Computed values

self-standing CeO2(111) film of 6 cationic layers derived from the bulk Fm-3m fluorite structure, 1×2, bare, 1 Zr for Ce per cell (102 Å²), dopants in the topmost cation layer | PBEsol on r2SCAN+rVV10 geometries (remark: not checked against measurements) | solution energy (taking up monoclinic ZrO2 and giving off fluorite CeO2): 0.753 eV per Zr | change in the vacuum level difference across the slab relative to the undoped slab (surface closer to the dopants minus surface farther away): 0.02 eV
freestanding HfO2 membrane with (001) faces and 6 cation layers, derived from the monoclinic P21/c polymorph, 2×1 cell with bare faces: 1 Zr substituted for Hf, 53 Å² cell, dopant layer = 2nd cation layer from the surface | PBEsol on r2SCAN+rVV10 geometries (remark: not checked against measurements) | solution energy (taking up monoclinic ZrO2 and giving off monoclinic HfO2): -0.015 eV per Zr | change in the vacuum level difference across the slab relative to the undoped slab (surface closer to the dopants minus surface farther away): -0.02 eV